Simulation summary

r²SCAN predicts that V_O with 2 N substituting for 2 adjacent O, near the amorphous SiO2/amorphous InGaZnO4 interface (at a depth of 1.3 Å in amorphous InGaZnO4 from interface 1) (remark: one site in one model; a metastable level in HSE06; the glass itself may hold the carrier; includes a wider rearrangement of the stack; an unsure charge correction; the same calculation in HSE06 missed its lab check) has a transition level above valence band of amorphous InGaZnO4 (+2/+1) of 1.00 eV. dielectric-dependent range-separated hybrid r2SCAN predicts that 1T-SnS2 (monolayer, free-standing), defect: Li adatom (remark: depends on the cell's size; such values missed their lab check) has a transition level above valence band (0/-1) of 3.12 eV, a transition level below conduction band (0/-1) of 0.47 eV and a transition level relative to the vacuum level (0/-1) of -4.91 eV. dielectric-dependent range-separated hybrid r2SCAN predicts that W adsorbed on free-standing single-layer 2H-WSe2 (remark: a charge is only barely stable) has a most stable charge with Fermi level in mid gap of 0.00 e, a highest stable charge of 1 e and a lowest stable charge of -2 e. LAK on r2SCAN geometries gives an O atom (neighbours Ga at 1.86 Å (which has 4 O), In at 2.12 Å (5 O), In at 2.37 Å (6 O); 2.2 Å from the defect) at an O vacancy (charge +2; the missing O was bonded to 2 In and 1 Ga; nearest metals Ga at 1.9 Å, In at 2.2 Å, In at 2.2 Å, In at 3.4 Å and In at 3.8 Å) in amorphous 3:1:1 indium-gallium-zinc oxide (remark: such values missed their lab check; a learned potential made the glass; includes a lasting rearrangement of the glass) a quadrupole coupling C_Q of ¹⁷O of 4.61 MHz and a field-gradient asymmetry η of 0.56. r2SCAN+rVV10//rev-vdW-DF2 predicts that the bond scission of adsorbed MoO2I2 that gives MoO2I* and I* on molybdenum (321) (remark: this method puts whole depositions too far uphill) has a reaction energy (each species adsorbed separately) of -0.22 eV. B2GP-PLYP-D3(BJ)//ωB97X-D3(BJ) predicts that the gas-phase ion-pair formation e⁻ + NHEt → C2H5⁺ + NH⁻ + e⁻ (parent molecule: ethylaminyl radical) (remark: not checked against measurements) has a thermochemical threshold energy at 0 K of 11.10 eV. rev-vdW-DF2 gives the band of the bend of GeH bonded to three Ge (2 modes per cell) at the reacting site before the step Ge-H* + HfCl4 → Ge-Cl* + HfHCl3 on dimerized Ge(100) slab (2×1 reconstruction, one terminal H per dimer atom) (computational cell 1.3 nm² in area) (remark: not checked against measurements) an infrared intensity (per cell, field normal to the surface) of 0.3 km/mol. HSE gives an interstitial B atom (B_i) in monoclinic HfO2 (charge 0, spin 1/2, about C1 symmetry, nucleus: O with 3 Hf at 2.01 to 2.11 Å, 2.63 Å from the atom with the most spin) (remark: this charge is never the stable one) a principal ¹⁷O hyperfine value (smallest in size) of -10.2 MHz, a principal ¹⁷O hyperfine value (middle in size) of -10.4 MHz, a principal ¹⁷O hyperfine value (largest in size) of -19.8 MHz and a core-polarization part of the isotropic ¹⁷O hyperfine coupling of 2.30 MHz.